At the LAK on r²SCAN geometries level, an O atom (neighbours Ga at 1.79 Å (which has 3 O), Zn at 1.96 Å (4 O), Zn at 2.00 Å (4 O); 2.65 Å from the defect) at an O vacancy (charge +1; the missing O was bonded to 2 Ga and 1 Zn; nearest metals Ga at 1.6 Å, Ga at 2.0 Å, Zn at 2.3 Å, Zn at 3.5 Å and Ga at 3.6 Å) in amorphous In-Ga-Zn oxide (In:Ga:Zn = 1:1:2) (remark: a learned potential made the glass; this form is never the stable one in HSE06) shows a s contribution to the local spin moment in the PAW sphere of 0.004 electrons and an α minus β p-electron population in the atom's PAW sphere of 0.070 electrons.

At the r2SCAN meta-GGA level, a Ga atom (bonded to 5 O; 2.49 Å from the defect) at interstitial H (charge -1; as H on metal; nearest metals Ga at 1.7 Å, Zn at 1.7 Å, Ga at 2.5 Å, Zn at 2.7 Å and Ga at 3.0 Å) in amorphous 1:2:1 indium-gallium-zinc oxide (remark: such values missed their lab check; a learned potential made the glass; usually not the lowest form at this charge; includes a lasting rearrangement of the glass) shows a C_Q(⁷¹Ga) of -15.2 MHz and an electric field gradient asymmetry parameter of 0.40.

At the HSE06 hybrid DFT level, a pair made of an As atom occupying a Si lattice site and an O self-interstitial in alpha-quartz silica (No. 154) (most stable configuration of each charge state) (remark: not checked against measurements) shows a lowest of the three principal elastic dipole components, charge +1, Fermi level pinned to the VBM (positive = lattice dilation) of -3.3 eV, a P2 (principal elastic dipole components ordered P1 ≤ P2 ≤ P3, positive = expansive), q = +1, EF = E_VBM of -1.2 eV and a highest principal component of the elastic dipole tensor, P_max (charge state +1, Fermi level at the valence band maximum, positive for expansion of the host) of 11.0 eV.

According to harmonic transition-state theory on RPBE//rev-vdW-DF2, Cp–SiI3 bond cleavage in adsorbed cyclo[CH(SiI3)CHCHCHCH] on Si-terminated tetragonal MoSi2(112) (both fragments adsorbed) (remark: the surface itself rearranges) has a log10 of the backward rate constant in site⁻¹ s⁻¹ at 300 °C and unit coverages of 1.7.

According to r2SCAN meta-GGA, wurtzite Al0.75Sc0.25N with Ga on 8.33% of the cation sites ((0001) film at 0% biaxial strain, one quasi-random Al32Sc12Ga4N48 cell, single domain) (remark: the same calculation in r2SCAN+rVV10 missed its lab check) has a d33,f (clamped film, out-of-plane) of 7.97 pm/V.

At the r²SCAN+rVV10 level, tetrakis(tert-butoxo)hafnium adsorbed on a full inhibitor layer of bis(dimethylamino)dimethylsilane (bound by SiMe2(NMe2)2 + H* → SiC4H12N* + C2H7N; 1.7 per nm²) on amorphous HfO2 with 6.7 OH per 100 Å² of surface (1.19 nm² supercell) (remark: crowded by its periodic images; one patch of a glass that a learned potential made) shows a nearest-neighbour distance from the molecule's Hf to inhibitor H of 2.95 Å, a Hf height of the precursor above the pristine layer's top heavy atom of 0.9 Å and a Bader net charge of the adsorbate of 0.00 e.

According to r²SCAN ΔSCF, a pair made of Pd on a lattice site and an interstitial H atom in Si (silicon) (charge +1, atom: Si with 1 H at 1.63 Å, 3 Si at 2.32 to 2.36 Å and 1 Pd at 2.48 Å, 1.6 Å from the defect) (remark: such values missed their lab check; one k-point can split like atoms by about 0.3 eV; the frozen core may make Si's shifts 10 to 20% too large) has an initial-state contribution to the Si 2p core-level shift relative to the perfect crystal of 0.61 eV.

According to r2SCAN meta-GGA, an excess Mg atom dissolved in P-doped SiO2 glass with P:Si of 1:8 (most stable site in each amorphous cell, cell-averaged) (remark: not checked against measurements; the glass is a bond-switching model) has a (0/+2) thermodynamic transition level above the valence band edge of 2.57 eV.

According to DFT (PBEsol), S substituting for Al at the Σ3 (111)[1-10] symmetric tilt grain boundary in CsCl-type IrAl (one solute atom per 0.62 nm²) (remark: not checked against measurements; the fracture surfaces are metastable) has a Rice-Wang change in cleavage work per impurity atom (negative when embrittling), impurity at its minimum-energy site on either cleaved surface of -2.91 eV.

According to rev-vdW-DF2, the reaction Rh(MeCp)(chd)* + O* → Rh(cyclo[CH2CHCHCHCHCH])(MeCp)* + OH* on Rh(111) (chd: 1,3-cyclohexadiene) (remark: this method puts whole depositions too far uphill) has an energy change of the surface reaction, each species adsorbed on its own of -2.09 eV.

At the r2SCAN meta-GGA level, an In atom (bonded to 6 O; 3.99 Å from the defect) at interstitial H (charge -1; as a hydroxyl; nearest metals Zn at 2.1 Å, In at 2.4 Å, Zn at 2.5 Å, Zn at 2.6 Å and Zn at 2.9 Å) in amorphous In-Ga-Zn oxide (In:Ga:Zn = 5:1:6) (remark: such values missed their lab check, which had only other elements; a learned potential made the glass; the structure isn't a minimum in HSE06; it may ionize in a larger cell; metals trap two of the electrons, and in HSE06 such forms are almost never as stable as charge +1; includes a lasting rearrangement of the glass) shows a QCC C_Q for In-115 of 139 MHz and an electric field gradient asymmetry parameter of 0.77.

According to optB88-vdW//rev-vdW-DF2, SiF2I adsorbed on Si-terminated C49-TiSi2(021) (axes a < c < b) (remark: the same calculation in rev-vdW-DF2 missed its lab check; a pose with a barely broken bond is lower; some starts fell apart, so it may be short-lived) has a formation energy (gas-phase reference states: HF, SiH4, HI, H2) of -4.12 eV.